Simulation summary

When LaAgAl2Si (I4mm) is calculated with DFT (r2SCAN), the average volume of lanthanum atoms by Bader partitioning is 22.6 Å³, the average volume of silver atoms by Bader partitioning is 28.1 Å³, the average volume of aluminum atoms by Bader partitioning is 11.3 Å³ and the average volume of silicon atoms by Bader partitioning is 27.6 Å³. When NiAu2Zn2 (C2/m) is calculated with DFT (r2SCAN), the unscreened intraband plasma energy is 6.94 eV, the minimum unscreened plasma energy over polarizations is 6.58 eV, the quasi-static Q_LSPR (−ε_1/ε_2) at 633 nm is 0.36, the solar absorptance of an opaque sample is 32 %, the light transmittance τ_v of a 10 nm layer is 23 % and the spectral width of the indefinite-permittivity range is 0.00 eV.